Calculated properties

- KNiNpS3 (space group Cmcm): r²SCAN ΔHf -1.49 eV/atom
- AgBr₃ (space group No. 166): r2SCAN+rVV10 ΔHf -0.19 eV/atom
- CoPd3 (space group Pm-3m): r²SCAN ΔHf 0.01 eV/atom
- MoBi₂O₆ (space group No. 121): r²SCAN ΔHf -1.63 eV/atom
- Cr₄GeS₈ (space group No. 216): r²SCAN ΔHf -0.88 eV/atom
- Au₁₄AgGe (space group No. 38): r²SCAN ΔHf 0.03 eV/atom
- CuMo6Se8 (space group R-3): r²SCAN ΔHf -0.54 eV/atom
- melilite-type CdBa₂Ge₂O₇: r²SCAN ΔHf -2.30 eV/atom
- Ni₃OF₅ (space group No. 6): r2SCAN+U ΔHf -1.99 eV/atom
- IrMg₂CuO₆ (space group No. 14): r²SCAN ΔHf -1.61 eV/atom
- NiCo₂Y₃ (space group No. 123): r²SCAN ΔHf -0.18 eV/atom
- La6Ge2PN (space group P21/c): r2SCAN+rVV10 ΔHf -1.10 eV/atom
- GaNaP₂Se₆ (space group No. 163): r2SCAN+rVV10 ΔHf -0.48 eV/atom
- HgFrF₅ (space group No. 74): r²SCAN ΔHf -1.65 eV/atom
- Na2CdGe2Se6 (space group Cc): r2SCAN+rVV10 ΔHf -0.71 eV/atom
- HfTlKTe₃ (space group No. 11): r2SCAN+rVV10 ΔHf -0.93 eV/atom
- Zr5CoPb3 (space group P63/mcm): r²SCAN ΔHf -0.38 eV/atom
- Sr2Au2BiP (space group P-6m2): r2SCAN+rVV10 ΔHf -0.85 eV/atom
- ZnRh₃Fe₂ (space group No. 123): r²SCAN ΔHf -0.36 eV/atom
- Rb4ZnBi2 (space group R-3m): r2SCAN+rVV10 ΔHf -0.46 eV/atom
- ZnFe₃N (space group No. 166): r²SCAN ΔHf -0.06 eV/atom
- C₁₃H₁₃NO₂S (space group No. 4): r2SCAN+rVV10 ΔHf -0.11 eV/atom
- Rb2NiAuBr6 (space group I4/mmm): r2SCAN+U+rVV10 ΔHf -1.01 eV/atom
- SnGaSc₄N₂ (space group No. 187): r²SCAN ΔHf -1.37 eV/atom
- Zn₂ZrSc (space group No. 123): r²SCAN ΔHf -0.36 eV/atom
- La₈Sb₅Se (space group No. 82): r2SCAN+rVV10 ΔHf -1.41 eV/atom
- GaAg₂La₃ (space group No. 164): r²SCAN ΔHf -0.39 eV/atom
- C11H11Br2NO5 (space group P-1): r2SCAN+rVV10 ΔHf -0.22 eV/atom
- GaNi₆Hf (space group No. 123): r²SCAN ΔHf -0.39 eV/atom
- Pu₃CaK₄O₈ (space group No. 166): r²SCAN ΔHf -2.74 eV/atom
- Cs₃PrP₂O₈ (space group No. 164): r²SCAN ΔHf -2.74 eV/atom
- Bi₂GeSe₄ (space group No. 166): r2SCAN+rVV10 ΔHf -0.36 eV/atom